{"formula": "CaY2Se4 (calcium yttrium selenide)", "sg": "No. 74", "case": "(110) slab, film thickness 14.5 Å", "xc": "DFT (LDA)", "remark": "doubtful: it includes the strain energy of another functional's geometry", "surface formation energy [J m⁻²]": 0.55}
{"formula": "Pt2AuAg8 intermetallic", "sg": "No. 12", "case": "(001) slab, film thickness 6.1 Å", "xc": "HSEsol", "remark": "doubtful: it includes the strain energy of another functional's geometry", "surface formation energy [J m⁻²]": 1.53}